Calculated properties

At the r2SCAN level, Al2Pd5Y (I4/mmm) shows a phonon-limited resistivity at 300 K along the most conductive direction (r2SCAN, with any spin-orbit correction) of 7.97 μΩ·cm.
At the r2SCAN level, Rh2V3 (I4/mmm) shows a phonon-limited resistivity at 300 K along the most conductive direction (r2SCAN, with any spin-orbit correction) of 38.78 μΩ·cm.
According to r2SCAN, Al3CuSc3Si2 (P-62m) has a phonon-limited resistivity at 300 K along the most conductive direction (r2SCAN, with any spin-orbit correction) of 24.52 μΩ·cm.
According to r2SCAN, Al2NiTi3N (Fd-3m) has a phonon-limited resistivity at 300 K along the most conductive direction (r2SCAN, with any spin-orbit correction) of 69.31 μΩ·cm.
At the r2SCAN level, AlSc3B4 (P-6m2) (spin-orbit: if heavy) shows a phonon-limited resistivity at 300 K along the most conductive direction (r2SCAN, with any spin-orbit correction) of 19.68 μΩ·cm, a ρ_max/ρ_min over directions (r2SCAN, SOC-corrected where applicable) of 1.86, a phonon-limited resistivity at 77 K from the Ziman formula (r2SCAN, including any spin-orbit correction) of 3.17 μΩ·cm, a temperature coefficient of resistivity (TCR) due to electron-phonon scattering at 300 K of 0.410 % per K, an electron transport relaxation time τtr at 300 K (Drude model, r2SCAN, incl. any SOC correction) of 8.0 fs and an unscreened free-carrier plasma energy (r2SCAN meta-GGA, any SOC correction included) of 5.11 eV.
At the r2SCAN level, ScGeO (P4/nmm) shows a phonon-limited resistivity at 300 K along the most conductive direction (r2SCAN, with any spin-orbit correction) of 8.61 μΩ·cm.
At the r2SCAN level, rock-salt YSe (Fm-3m) shows a phonon-limited resistivity at 300 K along the most conductive direction (r2SCAN, with any spin-orbit correction) of 37.09 μΩ·cm.
At the r2SCAN level, Nb2VC2 (R3m) (spin-orbit: if heavy) shows a phonon-limited resistivity at 300 K along the most conductive direction (r2SCAN, with any spin-orbit correction) of 16.39 μΩ·cm, a ρ_max/ρ_min over directions (r2SCAN, SOC-corrected where applicable) of 1.17, a phonon-limited resistivity at 77 K from the Ziman formula (r2SCAN, including any spin-orbit correction) of 1.40 μΩ·cm, a r2SCAN phonon-limited temperature coefficient of resistivity α at 300 K with any correction for spin-orbit coupling of 0.457 % per K, an electron transport relaxation time τtr at 300 K (Drude model, r2SCAN, incl. any SOC correction) of 11.8 fs and an unscreened free-carrier plasma energy (r2SCAN meta-GGA, any SOC correction included) of 4.79 eV.
At the r2SCAN level, Ti4C3O (R-3m) shows a phonon-limited resistivity at 300 K along the most conductive direction (r2SCAN, with any spin-orbit correction) of 30.34 μΩ·cm.
At the r2SCAN level, La4Ge2As (I-42d) shows a phonon-limited resistivity at 300 K along the most conductive direction (r2SCAN, with any spin-orbit correction) of 274.18 μΩ·cm.
At the r2SCAN level, Sc6ZrS8 (Fm-3m) shows a phonon-limited resistivity at 300 K along the most conductive direction (r2SCAN, with any spin-orbit correction) of 59.10 μΩ·cm.
At the r2SCAN level, AlTi3O (Cmcm) shows a phonon-limited resistivity at 300 K along the most conductive direction (r2SCAN, with any spin-orbit correction) of 26.79 μΩ·cm.
At the r2SCAN level, Ag3Sr2 (Cmcm) shows a phonon-limited resistivity at 300 K along the most conductive direction (r2SCAN, with any spin-orbit correction) of 12.77 μΩ·cm.
At the r2SCAN level, Zr3SiO (Cmcm) shows a phonon-limited resistivity at 300 K along the most conductive direction (r2SCAN, with any spin-orbit correction) of 22.78 μΩ·cm.
According to r2SCAN, Zr2Si (I4/mcm) has a phonon-limited resistivity at 300 K along the most conductive direction (r2SCAN, with any spin-orbit correction) of 12.08 μΩ·cm.
According to r2SCAN, Rh3Ca2P (R-3m) has a phonon-limited resistivity at 300 K along the most conductive direction (r2SCAN, with any spin-orbit correction) of 34.55 μΩ·cm.